Computed values

Calculations on Cs3Bi2Mn2O9 (R32) with r2SCAN+U yield a calculated min. direct gap of 0.29 eV.